Calculated properties

[DFT-PBEsol] Bi, (11-20) film, about 9 Å thick, with Sn for the outermost Bi: DOS near EF (about ±0.2 eV) = 0.543 states/eV per atom